CaZnGe (P63/mmc), r2SCAN structure by DFT (r2SCAN) => ρλ along the a axis at constant λ 147 ×10⁻¹⁶ Ω m², (ρ₀λ)_c, constant mean free path 141 ×10⁻¹⁶ Ω m², product of bulk resistivity and electron mean free path ρ0λ (constant λ, conductivity averaged over directions) 145 ×10⁻¹⁶ Ω m²
BaSi2 (P6/mmm), after r2SCAN structural relaxation by LAK (remark: the lattice has imaginary phonons at 295 K in one or more functionals) => ρλ along the a axis at constant λ 9.83 ×10⁻¹⁶ Ω m², (ρ₀λ)_c, constant mean free path 37.6 ×10⁻¹⁶ Ω m², product of bulk resistivity and electron mean free path ρ0λ (constant λ, conductivity averaged over directions) 13.0 ×10⁻¹⁶ Ω m²
LaAg2Si2 (I4/mmm), after r2SCAN structural relaxation by r²SCAN with spin–orbit coupling => ρλ along the a axis at constant λ 21.6 ×10⁻¹⁶ Ω m², (ρ₀λ)_c, constant mean free path 18.6 ×10⁻¹⁶ Ω m², product of bulk resistivity and electron mean free path ρ0λ (constant λ, conductivity averaged over directions) 20.5 ×10⁻¹⁶ Ω m²
Ca2Pd2In (C2/c), r2SCAN structure, axes b < c < a by DFT (r2SCAN) => product of bulk resistivity and electron mean free path ρ0λ (constant λ, conductivity averaged over directions) 32.2 ×10⁻¹⁶ Ω m²
CuS2 (Pnnm) by LAK (remark: not checked against measurements) => ρλ along the a axis at constant λ 9.57 ×10⁻¹⁶ Ω m², resistivity–mean free path product for transport along b, constant-λ approximation 15.0 ×10⁻¹⁶ Ω m², (ρ₀λ)_c, constant mean free path 13.6 ×10⁻¹⁶ Ω m², direction-averaged ρ₀λ product (constant mean free path approximation) 12.3 ×10⁻¹⁶ Ω m²
Ba5Ga5Sn (P-6m2), r2SCAN structure by DFT (PBEsol) => ρλ along the a axis at constant λ 39.0 ×10⁻¹⁶ Ω m², (ρ₀λ)_c, constant mean free path 35.1 ×10⁻¹⁶ Ω m², product of bulk resistivity and electron mean free path ρ0λ (constant λ, conductivity averaged over directions) 37.6 ×10⁻¹⁶ Ω m²
CaPdCd2 (Pnma), at the r2SCAN equilibrium geometry, lattice constants ordered c < a < b by r²SCAN with spin–orbit coupling => ρλ along the a axis at constant λ 17.1 ×10⁻¹⁶ Ω m², resistivity–mean free path product for transport along b, constant-λ approximation 14.1 ×10⁻¹⁶ Ω m², (ρ₀λ)_c, constant mean free path 19.6 ×10⁻¹⁶ Ω m², product of bulk resistivity and electron mean free path ρ0λ (constant λ, conductivity averaged over directions) 16.6 ×10⁻¹⁶ Ω m²
CsCl-type PdAl, after r2SCAN structural relaxation by r²SCAN with spin–orbit coupling => resistivity–mean free path product, constant-λ approximation 8.16 ×10⁻¹⁶ Ω m²
D023-ZrGa3, after r2SCAN structural relaxation by hybrid DFT (HSE06) => ρλ along the a axis at constant λ 15.2 ×10⁻¹⁶ Ω m², (ρ₀λ)_c, constant mean free path 33.3 ×10⁻¹⁶ Ω m², product of bulk resistivity and electron mean free path ρ0λ (constant λ, conductivity averaged over directions) 18.6 ×10⁻¹⁶ Ω m²
B2 LuPd, after r2SCAN structural relaxation by LAK => resistivity–mean free path product, constant-λ approximation 8.40 ×10⁻¹⁶ Ω m²
K6ZnBi5 (Pmmn), r2SCAN structure, axes a < c < b by DFT (r2SCAN) (remark: without dispersion, so weakly bound layers or chains may lie too far apart; its Fermi surface is small, so slight doping could change this greatly) => ρλ along the a axis at constant λ 53.1 ×10⁻¹⁶ Ω m², resistivity–mean free path product for transport along b, constant-λ approximation 5290 ×10⁻¹⁶ Ω m², (ρ₀λ)_c, constant mean free path 11700 ×10⁻¹⁶ Ω m², product of bulk resistivity and electron mean free path ρ0λ (constant λ, conductivity averaged over directions) 157 ×10⁻¹⁶ Ω m²
YNi2B2C (I4/mmm), after r2SCAN structural relaxation by hybrid DFT (HSE06) => ρλ along the a axis at constant λ 9.37 ×10⁻¹⁶ Ω m², (ρ₀λ)_c, constant mean free path 13.9 ×10⁻¹⁶ Ω m², product of bulk resistivity and electron mean free path ρ0λ (constant λ, conductivity averaged over directions) 10.5 ×10⁻¹⁶ Ω m²
Nb7B6C3 (Cmmm), r2SCAN cell and atomic positions, with b > c > a by LAK => ρλ along the a axis at constant λ 19.8 ×10⁻¹⁶ Ω m², resistivity–mean free path product for transport along b, constant-λ approximation 50.1 ×10⁻¹⁶ Ω m², (ρ₀λ)_c, constant mean free path 20.6 ×10⁻¹⁶ Ω m², product of bulk resistivity and electron mean free path ρ0λ (constant λ, conductivity averaged over directions) 25.2 ×10⁻¹⁶ Ω m²
SrHg2In2 (I4/mmm), r2SCAN structure by DFT (PBEsol) => ρλ along the a axis at constant λ 12.9 ×10⁻¹⁶ Ω m², (ρ₀λ)_c, constant mean free path 18.4 ×10⁻¹⁶ Ω m², product of bulk resistivity and electron mean free path ρ0λ (constant λ, conductivity averaged over directions) 14.3 ×10⁻¹⁶ Ω m²
Heusler Pd2HfAl (Fm-3m), r2SCAN structure by LAK (remark: the lattice has imaginary phonons at 295 K in one or more functionals) => resistivity–mean free path product, constant-λ approximation 11.9 ×10⁻¹⁶ Ω m²
LuAu4 (I4/m), after r2SCAN structural relaxation by LAK => ρλ along the a axis at constant λ 16.2 ×10⁻¹⁶ Ω m², (ρ₀λ)_c, constant mean free path 15.8 ×10⁻¹⁶ Ω m², product of bulk resistivity and electron mean free path ρ0λ (constant λ, conductivity averaged over directions) 16.1 ×10⁻¹⁶ Ω m²
NiPdSi (P-62m), after r2SCAN structural relaxation by DFT (r2SCAN) => ρλ along the a axis at constant λ 21.5 ×10⁻¹⁶ Ω m², (ρ₀λ)_c, constant mean free path 15.8 ×10⁻¹⁶ Ω m², product of bulk resistivity and electron mean free path ρ0λ (constant λ, conductivity averaged over directions) 19.2 ×10⁻¹⁶ Ω m²
β-SrSi2, after r2SCAN structural relaxation by r²SCAN with spin–orbit coupling => ρλ along the a axis at constant λ 21.1 ×10⁻¹⁶ Ω m², (ρ₀λ)_c, constant mean free path 36.1 ×10⁻¹⁶ Ω m², product of bulk resistivity and electron mean free path ρ0λ (constant λ, conductivity averaged over directions) 24.5 ×10⁻¹⁶ Ω m²
Sc2Ir (Fd-3m), after r2SCAN structural relaxation by DFT (PBEsol) => resistivity–mean free path product, constant-λ approximation 30.0 ×10⁻¹⁶ Ω m²
La3Nb2N6 (I4/mmm), r2SCAN structure by LAK => ρλ along the a axis at constant λ 25.2 ×10⁻¹⁶ Ω m², (ρ₀λ)_c, constant mean free path 689 ×10⁻¹⁶ Ω m², product of bulk resistivity and electron mean free path ρ0λ (constant λ, conductivity averaged over directions) 37.1 ×10⁻¹⁶ Ω m²
BaPd5 (P6/mmm), after r2SCAN structural relaxation by r²SCAN with spin–orbit coupling => ρλ along the a axis at constant λ 14.8 ×10⁻¹⁶ Ω m², (ρ₀λ)_c, constant mean free path 8.12 ×10⁻¹⁶ Ω m², product of bulk resistivity and electron mean free path ρ0λ (constant λ, conductivity averaged over directions) 11.6 ×10⁻¹⁶ Ω m²
Heusler ScNi2In by r²SCAN with spin–orbit coupling (remark: not checked against measurements) => resistivity–mean free path product, constant-λ approximation 9.21 ×10⁻¹⁶ Ω m²
Ni3P-type Ta3Ge, after r2SCAN structural relaxation by hybrid DFT (HSE06) => ρλ along the a axis at constant λ 34.6 ×10⁻¹⁶ Ω m², (ρ₀λ)_c, constant mean free path 47.8 ×10⁻¹⁶ Ω m², product of bulk resistivity and electron mean free path ρ0λ (constant λ, conductivity averaged over directions) 38.2 ×10⁻¹⁶ Ω m²
TaMoN (P4/nmm) by TASK (remark: not checked against measurements; the lattice has imaginary phonons at 295 K in one or more functionals) => ρλ along the a axis at constant λ 9.27 ×10⁻¹⁶ Ω m², (ρ₀λ)_c, constant mean free path 83.5 ×10⁻¹⁶ Ω m², direction-averaged ρ₀λ product (constant mean free path approximation) 13.2 ×10⁻¹⁶ Ω m²
La2Al2I (P6_3/mmc), after r2SCAN structural relaxation by DFT (r2SCAN) (remark: without dispersion, so weakly bound layers or chains may lie too far apart) => ρλ along the a axis at constant λ 21.8 ×10⁻¹⁶ Ω m², (ρ₀λ)_c, constant mean free path 172 ×10⁻¹⁶ Ω m², product of bulk resistivity and electron mean free path ρ0λ (constant λ, conductivity averaged over directions) 30.7 ×10⁻¹⁶ Ω m²
La2RhIn8 (P4/mmm), after r2SCAN structural relaxation by LAK => ρλ along the a axis at constant λ 14.6 ×10⁻¹⁶ Ω m², (ρ₀λ)_c, constant mean free path 33.4 ×10⁻¹⁶ Ω m², product of bulk resistivity and electron mean free path ρ0λ (constant λ, conductivity averaged over directions) 18.0 ×10⁻¹⁶ Ω m²
LaPd2Ga (Pnma), r²SCAN geometry, cell setting with c < b < a by r²SCAN with spin–orbit coupling => ρλ along the a axis at constant λ 29.0 ×10⁻¹⁶ Ω m², resistivity–mean free path product for transport along b, constant-λ approximation 20.0 ×10⁻¹⁶ Ω m², (ρ₀λ)_c, constant mean free path 29.2 ×10⁻¹⁶ Ω m², product of bulk resistivity and electron mean free path ρ0λ (constant λ, conductivity averaged over directions) 25.3 ×10⁻¹⁶ Ω m²
L21 Pd2ScAl by RPBE (remark: not checked against measurements; the lattice has imaginary phonons at 295 K in one or more functionals) => resistivity–mean free path product, constant-λ approximation 9.83 ×10⁻¹⁶ Ω m²
LiYCu2P2 (P-3m1), after r2SCAN structural relaxation by DFT (PBEsol) => ρλ along the a axis at constant λ 68.1 ×10⁻¹⁶ Ω m², (ρ₀λ)_c, constant mean free path 54.0 ×10⁻¹⁶ Ω m², product of bulk resistivity and electron mean free path ρ0λ (constant λ, conductivity averaged over directions) 62.7 ×10⁻¹⁶ Ω m²
PtSn4-type IrSn4, at the r2SCAN equilibrium geometry, lattice constants ordered c < a < b by DFT (r2SCAN) => ρλ along the a axis at constant λ 17.6 ×10⁻¹⁶ Ω m², resistivity–mean free path product for transport along b, constant-λ approximation 24.0 ×10⁻¹⁶ Ω m², (ρ₀λ)_c, constant mean free path 18.2 ×10⁻¹⁶ Ω m², product of bulk resistivity and electron mean free path ρ0λ (constant λ, conductivity averaged over directions) 19.5 ×10⁻¹⁶ Ω m²
Ta3Be2 (P4/mbm), after r2SCAN structural relaxation by DFT (PBEsol) => ρλ along the a axis at constant λ 11.4 ×10⁻¹⁶ Ω m², (ρ₀λ)_c, constant mean free path 6.99 ×10⁻¹⁶ Ω m², product of bulk resistivity and electron mean free path ρ0λ (constant λ, conductivity averaged over directions) 9.40 ×10⁻¹⁶ Ω m²
Ni2VAl (Fm-3m) by hybrid DFT (HSE06) (remark: not checked against measurements; the lattice has imaginary phonons at 295 K in one or more functionals; this method has a lower state, which isn't used) => resistivity–mean free path product, constant-λ approximation 11.6 ×10⁻¹⁶ Ω m²